Simulation summary

compound  case  method  remark  result
indium zinc oxide (amorphous, 5 In per 1 Zn)  O atom (neighbours Zn at 2.11 Å (which has 5 O), Zn at 2.16 Å (4 O), In at 2.17 Å (5 O), In at 2.18 Å (3 O); 2.62 Å from the defect) at an O vacancy (charge 0; the missing O was bonded to 2 In and 1 Zn; nearest metals In at 1.2 Å, In at 2.1 Å, Zn at 2.2 Å, Zn at 3.1 Å and In at 3.4 Å)  r2SCAN with half a core hole  such values missed their lab check; a learned potential made the glass  chemical shift of the O K absorption edge onset vs. the same atom with the defect absent -0.30 eV; O K-edge XAS spectral centroid relative to that of the same atom in the absence of the defect -0.07 eV
Si vacancy near the interface of nitrided SiO2 on Si(110)  2.7 Å into the Si from interface 1, at a site bonded to 4 Si  TASK  one site in one model; a nearby site is lower; a lower state of another sort isn't counted; the defect moves or rebonds away from this site; includes a wider rearrangement of the stack; its rebonding leaves an atom further out short of a bond; the same calculation in HSE06 missed its lab check  effective correlation energy U_eff at charge state -1 -0.16 eV